compound  symmetry  system  functional  result
Rh$_7$Au  #225  +2.4% [110] uniaxial strain  DFT (LDA)  density of states within about 0.2 eV of the Fermi energy 1.714 states/eV per atom
Sn$_6$Si$_3$C  #119  at p = 4 GPa  DFT (LDA)  density of states within about 0.2 eV of the Fermi energy 0.191 states/eV per atom
NbW2S3Se3  P3m1  -  HSEsol  density of states within about 0.2 eV of the Fermi energy 0.208 states/eV per atom
Co$_7$Mn  #225  at p = 3 GPa  OFR2  density of states within about 0.2 eV of the Fermi energy 1.164 states/eV per atom; spin polarization around the Fermi energy -24.17 %; highest spin magnetic moment among all atomic sites 2.556 Bohr magnetons